DFT results

a learned potential, harmonic, on a structure that the potential relaxed and DFT didn't gives orthorhombic LiBF4 (Pna2_1) a lowest zone-center optical phonon frequency (MLIP, imaginary shown as negative) of 67 cm^-1, a MLIP highest zone-center phonon frequency without the non-analytical correction of 1179 cm^-1, a minimum phonon frequency over cell-doubling q-points with a machine-learned interatomic potential (negative values denote imaginary frequencies) of 45 cm^-1, a most negative phonon frequency (MLIP, 0 if no imaginary modes) of 0 cm^-1, a maximum phonon frequency (machine-learning potential) of 1210 cm^-1 and a MLIP-predicted mean phonon wavenumber of 457 cm^-1. a learned potential, harmonic, on a structure that the potential relaxed and DFT didn't gives orthorhombic Na3VO4 (Pnma) a lowest zone-center optical phonon frequency (MLIP, imaginary shown as negative) of 65 cm^-1, a MLIP highest zone-center phonon frequency without the non-analytical correction of 915 cm^-1, a minimum phonon frequency over cell-doubling q-points with a machine-learned interatomic potential (negative values denote imaginary frequencies) of 51 cm^-1, a maximum phonon frequency (machine-learning potential) of 946 cm^-1, a MLIP-predicted mean phonon wavenumber of 327 cm^-1 and an upper-to-lower edge frequency ratio of the lowest phonon band gap (machine-learning potential, 1 if no gap) of 1.11. PET-MAD, harmonic (on a structure that the potential relaxed and DFT didn't) predicts that hcp TcH (element: H) has a lowest zone-center optical phonon frequency (MLIP, imaginary shown as negative) of 174 cm^-1, a MLIP highest zone-center phonon frequency without the non-analytical correction of 1066 cm^-1, a minimum phonon frequency over cell-doubling q-points with a machine-learned interatomic potential (negative values denote imaginary frequencies) of 133 cm^-1, a most negative phonon frequency (MLIP, 0 if no imaginary modes) of 0 cm^-1, a maximum phonon frequency (machine-learning potential) of 1066 cm^-1 and a MLIP-predicted mean phonon wavenumber of 483 cm^-1. a learned potential, harmonic, on a structure that the potential relaxed and DFT didn't predicts that γ-PdCl2 has a lowest zone-center optical phonon frequency (MLIP, imaginary shown as negative) of 48 cm^-1, a MLIP highest zone-center phonon frequency without the non-analytical correction of 357 cm^-1, a minimum phonon frequency over cell-doubling q-points with a machine-learned interatomic potential (negative values denote imaginary frequencies) of 35 cm^-1, a most negative phonon frequency (MLIP, 0 if no imaginary modes) of 0 cm^-1, a maximum phonon frequency (machine-learning potential) of 378 cm^-1 and a MLIP-predicted mean phonon wavenumber of 205 cm^-1.